Computed values

We ran HSEsol on NbTi₅Si₆ (Immm, orthorhombic) and found that its density of electronic states g(E) within roughly 0.4 eV on either side of the Fermi level is 0.419 states/eV per atom.

We ran mBEEF on tin replacing copper (SnCu) (site 1 of 2) in enargite-type copper selenophosphate (site fraction 1/12) (remark: doubtful: it includes the strain energy of another functional's geometry) and found that its energy of substitution is 1.46 eV.

We ran DFT-PBEsol on the (001) surface of CV2 (Pbcn) (10.0 Å film) and found that its WF is 3.38 eV.

When nickel replacing iridium (NiIr) (site 2 of 3) in CrIr₅ (P4/mmm, tetragonal) (site fraction 1/45) is calculated with SevenNet-l3i5 (machine-learned potential), the energy of substitution is -0.24 eV.

We ran DFT-PBEsol on Hf₄RhCu (P4/mmm, tetragonal) and found that its formation energy is -0.37 eV per atom.

We ran HISS on the (001) surface of TiNb2Mo6 (P-1) (15.1 Å film) and found that its computed band gap is 0.00 eV.

We ran DFT (LDA) on Cs₂ClF (P4/mmm, tetragonal) and found that its mean atomic volume is 32.8 Å³ per atom.

When the (110) surface of PtAg5 (P4/mmm) (4.0 Å film) is calculated with DFT-HSE06 (remark: doubtful), the density of electronic states g(E) within roughly 0.2 eV on either side of the Fermi level is 0.279 states/eV per atom.